| Crystal | Space group | Method | Result | lab value |
|---|---|---|---|---|
| zinc-blende InP | F-43m | DFT (LDA) | computed VBM–CBM gap 0.21 eV | band gap = 1.35 eV (cubic (-43m)) |
| Au-Ni-Cu-Sn compound Au3NiCu4Sn4 | Amm2 | SevenNet-l3i5 (machine-learned potential) | formation energy from the elements -0.08 eV/atom | - |